- C2 Hf3 N2 Zr1 (space group R3m), O_C (next to 3 Hf and 3 Zr), 1 out of 8: GAM substitution energy -3.13 eV
- Sc8MgZn3Ga4 (space group Pm-3m): DFT-PBEsol mean atomic volume 18.4 A^3/atom
- intermetallic Y3Ir2AgIn3 (space group P31m): rev-vdW-DF2 mean density of states in a window of roughly ±0.4 eV centred on E_F 0.613 states/eV per atom
- zirconium zinc sulfide Zr4Zn2S (space group C2/m): DFT (LDA) mean density of states in a window of roughly ±0.2 eV centred on E_F 0.927 states/eV per atom
- titanium telluride Ti2Te3 (space group C2/m), (010) facet, 3.7 Å thick: TM EA 4.57 eV
- Zr6BI12 (space group R-3), neutral Zr vacancy, 38-atom cell: DFT-PBEsol mean density of states in a window of roughly ±0.4 eV centred on E_F 0.202 states/eV per atom
- zirconium titanium vanadium sulfide ZrTi2VS8 (space group P-1), Vac_Ti× (site 1 of 2), cell size N_atoms = 36: DFT-r2SCAN mean outward relaxation of the nearest neighbours around the defect 0.094 angstrom, largest atomic shift in the host crystal 0.209 angstrom
- LiNbO3-type ZnGeO3 (space group R3c), As_Zn, 1 out of 8: DFT (LDA) (remark: doubtful: it includes the strain energy of another functional's geometry) substitution energy 3.49 eV
- tantalum niobium carbide Ta8Nb2C5 (space group P-1), Mn_Ta (site 1 of 4), 1 out of 16: DFT-r2SCAN substitution energy 1.62 eV
- MgAuCu2 (space group P4/mmm), neutral N interstitial, 32-atom cell: DFT-HSE06 mean density of states in a window of roughly ±0.4 eV centred on E_F 0.253 states/eV per atom
- hafnium tin nitride Hf3SnN2 (space group P63/mmc), V_Hf× (6-fold site), cell size N_atoms = 36: DFT-r2SCAN mean density of states in a window of roughly ±0.4 eV centred on E_F 0.286 states/eV per atom
- calcium ruthenium oxide Ca2Ru2O7 (space group I41/amd), As_Ru, 1 out of 8: DFT-r2SCAN mean density of states in a window of roughly ±0.4 eV centred on E_F 0.632 states/eV per atom
- intermetallic Ba6Pt2PdAu (space group R3), Pd_i×, cell size N_atoms = 30: rev-vdW-DF2 mean density of states in a window of roughly ±0.4 eV centred on E_F 0.544 states/eV per atom
- intermetallic AgZnIn (space group P3m1), V_In×, cell size N_atoms = 27: DFT (LDA) (remark: doubtful) mean density of states in a window of roughly ±0.4 eV centred on E_F 0.334 states/eV per atom
- potassium copper selenide KCu3Se2 (space group C2/m), V_Se× (6-fold site), cell size N_atoms = 36: DFT-HSE06 theoretical max. energy gap near E_F 1.465 eV, theoretical gap between the highest occupied and lowest unoccupied levels 1.465 eV
- intermetallic ScPtAgZn (space group F-43m), (110) facet, 9.0 Å thick: DFT-HSE06 theoretical energy band gap 0.00 eV
- lanthanum indium germanide La2InGe2 (space group P4/mbm), Zr_La, Zr doping level: 25%: DFT-r2SCAN a 7.689 angstrom, cell length c 4.198 angstrom, average distance from the dopant site to its 15 nearest neighbors 3.399 angstrom, ΔV/V (per-atom volumes) -6.375 %
- LiZnCl3 (space group C2/m), sheet, 1 layer: rVV10 EA 3.56 eV
- Fe2 Hf4 Pd1 Pt1 Sb4 (space group I-4): PET-OMat-S (machine-learned potential) E_form -0.67 eV atom⁻¹
- Mg2Pb2Se3Te (space group P1), neutral Se interstitial, 32-atom cell, from the pure elements: DFT-HSE06 (remark: doubtful: it includes the strain energy of another functional's geometry) formation energy E_f -0.04 eV
- 1T-TiSe2 (space group P-3m1), Si_Ti, 1 out of 9: r2SCAN+D3(BJ) mean density of states in a window of roughly ±0.4 eV centred on E_F 0.265 states/eV per atom
- cadmium iodide CdI2, Br_I in a sheet, 1 out of 24: DFT-PBEsol EA 3.85 eV
- yttrium copper silicide YCuSi (space group P63/mmc), (11-20) facet, 10.2 Å thick: DFT-r2SCAN electron work function 3.93 eV
- intermetallic Ca3La3Pd4 (space group C2), V_La× (site 1 of 2), supercell size: 30 atoms, reference: pure elements: optB88-vdW (remark: doubtful: it includes the strain energy of another functional's geometry) formation energy E_f 2.36 eV